Calculated properties

Compound; Symmetry; Case; Method; Calculated energy band gap [eV]
Ba2SrCu3O6 (barium strontium copper oxide); C2/m; -; rev-vdW-DF2; 0.00
Rb2CaZnF6 (rubidium calcium zinc fluoride); Fm-3m; at the lattice parameters of Rb2CaCdF6; PBEsol0; 8.15